According to DFT (r2SCAN), the (101) surface plane of Mn4Ni15Ga (P4/mmm, no. 123) has a surface energy per unit area of 2.5 J/m2.